First-principles data

Compound & Space group & Theory & Volume [Å^3/atom] \\
\hline
Ni2Mn3O8 (nickel manganese oxide) & Pmn21 & r²SCAN+U & 10 \\